A surface Hf atom (bonded to 6 O, and to Cl of the adsorbate; 1.4 Å below the adsorbate-free surface's top heavy atom; one of 4 alike) beside intact adsorbed ZrCl4 on bare, unpassivated (-111) surface of the monoclinic polymorph of HfO2 (coverage = 0.76/nm2) was studied in r²SCAN on r²SCAN+rVV10 geometries (remark: partly dissociated, with a bond stretched by over 18%), where its ground-state q_Bader(Hf) equals 2.62 e, its final-state Bader charge of Hf, including the core-hole charge equals 2.75 e and its spread of the Hf 4f7/2 initial-state shifts across like atoms (highest minus lowest) equals 0.30 eV.